Calculated properties

DFT-r2SCAN run on N1 Ta1 [Fm-3m], tensile loading in the [110] direction, uniaxial stress state (remark: this method missed its lab check; in r2SCAN the structure is unstable, or nearly so, even before it's strained; earlier instabilities weren't tested) finished: ideal tensile strength (first peak of the true stress) = 9.50 GPa, ratio of the ideal strength to the Young's modulus = 0.058
PBE0-D3(BJ)//ωB97X-D3(BJ) run on the gas-phase dissociative ionization e⁻ + Al(OMe)2 → Al(OMe) + OCH3⁺ (rearranged) + 2 e⁻ (remark: not checked against measurements) finished: thermochemical threshold energy at 0 K = 10.00 eV
DFT-r2SCAN run on V_O defect in the interface region of a-HfO2 on a-In2O3, 2.0 Å into the amorphous HfO2 from interface 1, total charge +2, reaction: H in the O vacancy + H on a nearby anion → the vacancy + H2 (remark: one path at one site in one model; the H2 is bound to the site; the end is hardly a minimum; only H's modes are counted, with one too many at the saddle; not checked against measurements) finished: zero-point correction to the forward barrier (with hydrogen) = -0.093 eV, zero-point correction to the forward barrier (with deuterium) = -0.066 eV, zero-point correction to the reverse barrier (with hydrogen) = -0.032 eV, zero-point correction to the reverse barrier (with deuterium) = -0.023 eV, zero-point correction to the reaction energy (with hydrogen) = -0.061 eV, zero-point correction to the reaction energy (with deuterium) = -0.043 eV
r2SCAN+rVV10 with PBEsol's Born charges and ε∞ run on perovskite-type BaTiO3 incorporating 2 H in the interstices and 1 vacancy on the Ba sublattice per 8 formula units, stress-free P1 cell, most stable ordering found, pseudocubic frame with a ≤ b ≤ c, single-domain state at 0 K, strain held fixed (remark: this method missed its lab check; the cell is polar, so this may be a frozen ferroelectric's response) finished: permittivity between fields of ±1 MV/cm (along a) = 76.9, polarization induced by 1 MV/cm (along a, in the stiffer sense) = 5.95 μC/cm², energy density stored at 1 MV/cm (along a, in the stiffer sense) = 2.63 J/cm³, polarization induced by 1 MV/cm (along a, in the softer sense) = 7.49 μC/cm², energy density stored at 1 MV/cm (along a, in the softer sense) = 3.32 J/cm³